Crystal & Space group & Functional & Result \\
\hline
Ba$_{2}$Mg$_{4}$GaGe$_{3}$ & No. 115 & DFT-r2SCAN & abs. cross section per particle volume (small sphere in water, 400–700 nm) 12 μm²/μm³; abs. cross section per particle volume (small sphere in water, 700–1350 nm) 8.9 μm²/μm³ \\
NiTeO$_{2}$ & No. 1 & r2SCAN+U & average QTAIM atomic volume of Ni 11.8 Å^3; average QTAIM atomic volume of Te 26.8 Å^3; average QTAIM atomic volume of O 13.9 Å^3 \\